First-principles data

Q: What does TASK give for Rb2Al2SeS3 (P1)?
A: The strong-absorption edge at α = 10 × 10⁴ cm⁻¹ is 6.368 eV, the R(589 nm) is 7.939 %, the n(589 nm) is 1.785, the k (589 nm) is 0.000, the n(193 nm) is 2.421 and the k (193 nm) is 0.166.

Q: What does HSE06+D3 give for MoW₃S₄Se₄ (Pm)?
A: The strong-absorption edge at α = 10 × 10⁴ cm⁻¹ is 2.415 eV, the R(589 nm) is 34.06 %, the n(589 nm) is 3.803, the k (589 nm) is 0.018, the n(193 nm) is 2.612 and the k (193 nm) is 2.009.

Q: What does MN12-SX give for KAlS₂ (C2/c)?
A: The strong-absorption edge at α = 10 × 10⁴ cm⁻¹ is 5.005 eV, the R(589 nm) is 11.05 %, the n(589 nm) is 1.996, the k (589 nm) is 0.000, the n(193 nm) is 2.614 and the k (193 nm) is 1.160.

Task: estimate the DFT-HSE06 result for Cs2TeCl4I2 (I4/mmm).
Answer: strong-absorption edge at α = 10 × 10⁴ cm⁻¹ 2.595 eV, R(589 nm) 17.65 %, n(589 nm) 2.449, k (589 nm) 0.000, n(193 nm) 0.950 and k (193 nm) 0.826

Q: What does revM06 give for CuAlBr4 (C2)?
A: The strong-absorption edge at α = 10 × 10⁴ cm⁻¹ is 7.112 eV, the R(589 nm) is 7.923 %, the n(589 nm) is 1.784, the k (589 nm) is 0.000, the n(193 nm) is 2.091 and the k (193 nm) is 0.096.

Task: estimate the DFT-r2SCAN result for Al₅InGa₆O₁₈ (P1).
Answer: strong-absorption edge at α = 10 × 10⁴ cm⁻¹ 4.963 eV, R(589 nm) 7.086 %, n(589 nm) 1.726, k (589 nm) 0.000, n(193 nm) 1.846 and k (193 nm) 0.383

Task: estimate the TASK result for SrZrO₃ (Pmc2₁).
Answer: strong-absorption edge at α = 10 × 10⁴ cm⁻¹ 5.429 eV, R(589 nm) 10.39 %, n(589 nm) 1.952, k (589 nm) 0.000, n(193 nm) 2.482 and k (193 nm) 0.523

Q: What does DFT-PBEsol give for K2TeCl4I2 (I4/mmm)?
A: The strong-absorption edge at α = 10 × 10⁴ cm⁻¹ is 2.147 eV, the R(589 nm) is 29.20 %, the n(589 nm) is 3.320, the k (589 nm) is 0.308, the n(193 nm) is 1.825 and the k (193 nm) is 0.499.

Q: What does DFT-PBEsol give for Sn₄Hg₂Se₃Te₃ (Pm)?
A: The strong-absorption edge at α = 10 × 10⁴ cm⁻¹ is 0.881 eV, the R(589 nm) is 52.54 %, the n(589 nm) is 4.183, the k (589 nm) is 2.897, the n(193 nm) is 1.302 and the k (193 nm) is 1.968.

Q: What does DFT-r2SCAN give for Hg2MgBe2Se3Te2 (Cm)?
A: The strong-absorption edge at α = 10 × 10⁴ cm⁻¹ is 2.320 eV, the R(589 nm) is 28.10 %, the n(589 nm) is 3.224, the k (589 nm) is 0.303, the n(193 nm) is 2.043 and the k (193 nm) is 2.137.

Task: estimate the DFT-PBEsol result for In₄HfSn₂O₁₂ (P1).
Answer: strong-absorption edge at α = 10 × 10⁴ cm⁻¹ 3.383 eV, R(589 nm) 16.75 %, n(589 nm) 2.383, k (589 nm) 0.074, n(193 nm) 2.268 and k (193 nm) 0.823

Q: What does LAK give for Cs₂NiBrCl₅ (I4mm)?
A: The strong-absorption edge at α = 10 × 10⁴ cm⁻¹ is 1.326 eV, the R(589 nm) is 6.638 %, the n(589 nm) is 1.347, the k (589 nm) is 0.513, the n(193 nm) is 1.746 and the k (193 nm) is 0.001.

Q: What does HSE06+D3(BJ) give for SiSTe (P2₁/c)?
A: The strong-absorption edge at α = 10 × 10⁴ cm⁻¹ is 3.163 eV, the R(589 nm) is 20.15 %, the n(589 nm) is 2.629, the k (589 nm) is 0.000, the n(193 nm) is 2.392 and the k (193 nm) is 1.729.

Task: estimate the TASK result for Cs3TlK4S4 (Pm).
Answer: strong-absorption edge at α = 10 × 10⁴ cm⁻¹ 3.704 eV, R(589 nm) 9.471 %, n(589 nm) 1.889, k (589 nm) 0.000, n(193 nm) 1.857 and k (193 nm) 0.619

Task: estimate the DFT-HSE06 result for Al₂TaNbO₈ (P2).
Answer: strong-absorption edge at α = 10 × 10⁴ cm⁻¹ 5.308 eV, R(589 nm) 12.77 %, n(589 nm) 2.112, k (589 nm) 0.000, n(193 nm) 2.771 and k (193 nm) 0.894

Q: What does DFT-HSE06 give for CsRbCa₂As₂ (P4mm)?
A: The strong-absorption edge at α = 10 × 10⁴ cm⁻¹ is 2.872 eV, the R(589 nm) is 20.65 %, the n(589 nm) is 2.666, the k (589 nm) is 0.001, the n(193 nm) is 1.057 and the k (193 nm) is 1.359.

Q: What does DD-r2SCANH give for Sc₂CrO₆ (I4̄2m)?
A: The strong-absorption edge at α = 10 × 10⁴ cm⁻¹ is 4.113 eV, the R(589 nm) is 15.72 %, the n(589 nm) is 2.314, the k (589 nm) is 0.000, the n(193 nm) is 1.927 and the k (193 nm) is 0.779.

Q: What does TASK give for TeSO₄ (Ima2)?
A: The strong-absorption edge at α = 10 × 10⁴ cm⁻¹ is 4.464 eV, the R(589 nm) is 10.90 %, the n(589 nm) is 1.986, the k (589 nm) is 0.000, the n(193 nm) is 2.011 and the k (193 nm) is 0.748.

Q: What does MS2 give for K₃Na₃Cd₃Sn₂PbS₁₂ (C2)?
A: The strong-absorption edge at α = 10 × 10⁴ cm⁻¹ is 2.449 eV, the R(589 nm) is 19.67 %, the n(589 nm) is 2.592, the k (589 nm) is 0.074, the n(193 nm) is 1.934 and the k (193 nm) is 1.525.

Q: What does r2SCAN+rVV10 give for MgP₄ (P2₁/c)?
A: The strong-absorption edge at α = 10 × 10⁴ cm⁻¹ is 2.498 eV, the R(589 nm) is 31.76 %, the n(589 nm) is 3.558, the k (589 nm) is 0.280, the n(193 nm) is 2.220 and the k (193 nm) is 2.722.

Task: estimate the DFT-HSE06 result for Cs₂LiAgBrCl₃ (Pmm2).
Answer: strong-absorption edge at α = 10 × 10⁴ cm⁻¹ 5.524 eV, R(589 nm) 6.563 %, n(589 nm) 1.689, k (589 nm) 0.000, n(193 nm) 1.943 and k (193 nm) 0.164

Task: estimate the MS2 result for In₂Ga₃BAs₆ (Pm).
Answer: strong-absorption edge at α = 10 × 10⁴ cm⁻¹ 1.886 eV, R(589 nm) 39.21 %, n(589 nm) 4.188, k (589 nm) 0.801, n(193 nm) 1.275 and k (193 nm) 2.596

Q: What does TPSSh give for BaLaCuS₃ (Cmcm)?
A: The strong-absorption edge at α = 10 × 10⁴ cm⁻¹ is 3.535 eV, the R(589 nm) is 19.81 %, the n(589 nm) is 2.604, the k (589 nm) is 0.001, the n(193 nm) is 2.573 and the k (193 nm) is 1.495.

Task: estimate the DFT-HSE06 result for MgGeP2 (Fdd2).
Answer: strong-absorption edge at α = 10 × 10⁴ cm⁻¹ 3.070 eV, R(589 nm) 25.60 %, n(589 nm) 3.048, k (589 nm) 0.000, n(193 nm) 2.140 and k (193 nm) 2.400

Task: estimate the GW (G0W0 from r2SCAN) result for La₂Cu₂SO₃ (R3̄m).
Answer: strong-absorption edge at α = 10 × 10⁴ cm⁻¹ 3.439 eV, R(589 nm) 16.51 %, n(589 nm) 2.369, k (589 nm) 0.000, n(193 nm) 2.008 and k (193 nm) 1.103

Task: estimate the DFT-r2SCAN result for wurtz-stannite Ag₂CdSiS₄.
Answer: strong-absorption edge at α = 10 × 10⁴ cm⁻¹ 3.318 eV, R(589 nm) 20.64 %, n(589 nm) 2.662, k (589 nm) 0.086, n(193 nm) 2.283 and k (193 nm) 1.598

As measured, BP (F-43m) has a refractive index of 3.3 (at 496 nm, 298 K, Brewster angle).
Task: estimate the DFT-r2SCAN result for zinc-blende BP (F-43m).
Answer: strong-absorption edge at α = 10 × 10⁴ cm⁻¹ 3.715 eV, R(589 nm) 26.58 %, n(589 nm) 3.128, k (589 nm) 0.000, n(193 nm) 4.248 and k (193 nm) 4.826

Task: estimate the TASK result for SnPbGe₄Si₁₀ (Amm2).
Answer: strong-absorption edge at α = 10 × 10⁴ cm⁻¹ 2.446 eV, R(589 nm) 37.26 %, n(589 nm) 4.129, k (589 nm) 0.130, n(193 nm) 1.131 and k (193 nm) 2.782

Task: estimate the DFT-HSE06 result for Al₂AsN (Cm).
Answer: strong-absorption edge at α = 10 × 10⁴ cm⁻¹ 3.416 eV, R(589 nm) 23.81 %, n(589 nm) 2.906, k (589 nm) 0.000, n(193 nm) 2.245 and k (193 nm) 2.228

Q: What does DFT-PBEsol give for ZrTiSi₂O₈ (I4̄m2)?
A: The strong-absorption edge at α = 10 × 10⁴ cm⁻¹ is 3.067 eV, the R(589 nm) is 17.07 %, the n(589 nm) is 2.408, the k (589 nm) is 0.000, the n(193 nm) is 2.058 and the k (193 nm) is 0.792.

Q: What does MGGAC give for SnPb₅S₃Te₂Se (Cm)?
A: The strong-absorption edge at α = 10 × 10⁴ cm⁻¹ is 1.743 eV, the R(589 nm) is 45.29 %, the n(589 nm) is 4.874, the k (589 nm) is 1.065, the n(193 nm) is 1.075 and the k (193 nm) is 1.736.

Q: What does DFT-PBEsol give for BeCu₂SnS₄ (C2) (remark: doubtful: it relaxed to a cell whose proportions differ from the given one's by over 8%)?
A: The strong-absorption edge at α = 10 × 10⁴ cm⁻¹ is 1.376 eV, the R(589 nm) is 22.97 %, the n(589 nm) is 2.668, the k (589 nm) is 0.633, the n(193 nm) is 2.589 and the k (193 nm) is 1.692.